DFT results

Calculations on ErSeBr in Pmmn, No. 59 with rVV10 (remark: not the ground state) yield a volume of 30.6 Å³ per atom.